Calculated properties

With LDA, we obtain for C-doped monoclinic HfO2 (P21/c) with C on 1.56% of anion sites and charge-compensating vacancies on 1.56% of O sites (stress-free, Hf32CO62 cell) (remark: not checked against measurements) a shortest edge of the pseudocubic cell of 5.059 Å, a middle edge of the pseudocubic cell of 5.140 Å and a longest edge of the pseudocubic cell of 5.232 Å.

Calculations on Gd-doped polar orthorhombic HfO2 (Pca2₁) with Gd on 6.25% of cation sites and charge-compensating vacancies on 1.56% of O sites (clamped to the polar phase's (111) plane at -1% biaxial strain, in its own lowest orientation, one quasi-random Hf30Gd2O63 cell) with PBEsol (remark: not checked against measurements) yield a shortest edge of the pseudocubic cell of 5.020 Å, a middle edge of the pseudocubic cell of 5.067 Å and a longest edge of the pseudocubic cell of 5.219 Å.

Calculations on monoclinic (P21/c) HfO2 with Ho on 18.8% of the cation sites and compensating vacancies on 4.69% of the O sites (stress-free, one quasi-random Hf26Ho6O61 cell) with r2SCAN (remark: not checked against measurements) yield a shortest edge of the pseudocubic cell of 5.188 Å, a middle edge of the pseudocubic cell of 5.209 Å and a longest edge of the pseudocubic cell of 5.334 Å.

Calculations on polar Pca2₁ ZrO2 with cation-site fractions of 6.25% La and 6.25% Nb (clamped to the polar phase's (001) plane at 0% biaxial strain, in its own lowest orientation, one quasi-random Zr28La2Nb2O64 cell) with PBEsol (remark: not checked against measurements) yield a shortest edge of the pseudocubic cell of 5.086 Å, a middle edge of the pseudocubic cell of 5.105 Å and a longest edge of the pseudocubic cell of 5.278 Å.

With LDA, we obtain for Be-doped polar orthorhombic ZrO2 (Pca2₁) with Be on 3.12% of cation sites and charge-compensating vacancies on 1.56% of O sites (clamped to the polar phase's (001) plane at +2% biaxial strain, in its own lowest orientation, one quasi-random Zr31BeO63 cell) (remark: not checked against measurements) a shortest edge of the pseudocubic cell of 4.957 Å, a middle edge of the pseudocubic cell of 5.135 Å and a longest edge of the pseudocubic cell of 5.312 Å.

Calculations on antipolar orthorhombic (Pbca) Hf0.5Zr0.5O2 with Tb on 18.8% of the cation sites and compensating vacancies on 4.69% of the O sites (stress-free, one quasi-random Hf13Zr13Tb6O61 cell) with LDA (remark: not checked against measurements; the antipolar phase is strongly distorted; a more distorted form of the stress-free antipolar phase is lower) yield a shortest edge of the pseudocubic cell of 5.069 Å, a middle edge of the pseudocubic cell of 5.091 Å and a longest edge of the pseudocubic cell of 5.175 Å.

With r2SCAN, we obtain for Sr:Hf0.25Zr0.75O2 in the antipolar Pbca phase, 3.12 cation% Sr, with compensating V_O on 1.56% of O sites (stress-free, one quasi-random Zr24Hf7SrO63 cell) (remark: not checked against measurements) a shortest edge of the pseudocubic cell of 5.043 Å, a middle edge of the pseudocubic cell of 5.117 Å and a longest edge of the pseudocubic cell of 5.274 Å.

With HSE06, we obtain for monoclinic (P21/c) Hf0.5Zr0.5O2 with Si on 3.12% of the cation sites and Ce on 3.12% of the cation sites (stress-free, one quasi-random Hf15Zr15SiCeO64 cell) (remark: not checked against measurements) a shortest edge of the pseudocubic cell of 5.163 Å, a middle edge of the pseudocubic cell of 5.165 Å and a longest edge of the pseudocubic cell of 5.349 Å.

Calculations on t-Hf0.5Zr0.5O2:Mg (P42/nmc) with 6.25% Mg on the cation sublattice and 3.12% charge-compensating V_O on the O sublattice (clamped to the polar phase's (111) plane at -2% biaxial strain, in its own lowest orientation, one quasi-random Hf15Zr15Mg2O62 cell) with PBEsol (remark: not checked against measurements; the tetragonal cell is distorted, and is tetragonal only on average) yield a shortest edge of the pseudocubic cell of 5.063 Å, a middle edge of the pseudocubic cell of 5.084 Å and a longest edge of the pseudocubic cell of 5.150 Å.

Calculations on monoclinic (P21/c) Hf0.5Zr0.5O2 with Sc on 9.38% of the cation sites and V on 9.38% of the cation sites (stress-free, one quasi-random Hf13Zr13Sc3V3O64 cell) with HSE06 (remark: not checked against measurements) yield a shortest edge of the pseudocubic cell of 5.106 Å, a middle edge of the pseudocubic cell of 5.128 Å and a longest edge of the pseudocubic cell of 5.342 Å.

With r2SCAN, we obtain for the nonpolar Pbcn phase of Hf0.5Zr0.5O2 with 6.25% cation-site Al and 3.12% anion-site Cl substitution (stress-free, one quasi-random Hf15Zr15Al2O62Cl2 cell) (remark: not checked against measurements) a shortest edge of the pseudocubic cell of 4.970 Å, a middle edge of the pseudocubic cell of 5.203 Å and a longest edge of the pseudocubic cell of 5.692 Å.

With PBEsol, we obtain for t-ZrO2:Ca (P42/nmc) with 6.25% Ca on the cation sublattice and 3.12% charge-compensating V_O on the O sublattice (clamped to the polar phase's (001) plane at +2% biaxial strain, in its own lowest orientation, one quasi-random Zr30Ca2O62 cell) (remark: not checked against measurements; the tetragonal cell is distorted, and is tetragonal only on average) a shortest edge of the pseudocubic cell of 5.064 Å, a middle edge of the pseudocubic cell of 5.180 Å and a longest edge of the pseudocubic cell of 5.310 Å.